HfW [Pm-3m], (110) face, 9.3 Å slab by PBEsol => γ_surf 2.30 J m-2
KGdO2 [R-3m], (11-20) surface, 5.2 Å film by PBEsol => γ_surf 1.22 J m-2
Nb4N5 [I4/m], (001) face, 4.3 Å slab by rev-vdW-DF2 (remark: doubtful: it includes the strain energy of another functional's geometry) => γ_surf 1.45 J m-2
CuPt-ordered InAlP2 [R3m], (11-20) surface, 6.1 Å film by PBEsol (remark: doubtful: it includes the strain energy of another functional's geometry) => γ_surf 0.84 J m-2
HfSiO4 [I41/amd], (110) face, 9.4 Å slab by PET-MAD-S 1.6 (machine-learned potential) => γ_surf 1.53 J m-2
Hf3CN2 [P-3m1], (10-10) face, 11.0 Å slab by LDA => γ_surf 3.31 J m-2
Sc2InN3 [P-3m1], (10-10) surface, 11.2 Å film by PBE (remark: doubtful: it includes the strain energy of another functional's geometry) => γ_surf 2.71 J m-2
EuRh2As2 [I4/mmm], (100) surface, 4.0 Å film by PBEsol => γ_surf 1.21 J m-2
β-Na3PS4, (001) face, 17.3 Å slab by PBE (remark: doubtful: it includes the strain energy of another functional's geometry) => γ_surf 0.23 J m-2
WSiC2 [P3m1], (11-20) face, 7.7 Å slab by PET-OMat-S (machine-learned potential) => γ_surf 1.85 J m-2
Cu3Se2 [P-421m], (100) face, 6.2 Å slab by PBEsol => γ_surf 1.15 J m-2
TiSi [Cmmm], (010) surface, 6.3 Å film by MACE-MPA-0 (machine-learned potential) => γ_surf 1.18 J m-2